DFT results

Q: What does r²SCAN give for MgO₂Zn (space group Pna2₁)?
A: The n (E ∥ a) is 1.835, the refractive index for light polarized along the b axis is 1.830 and the refractive index for light polarized along the c axis is 1.851.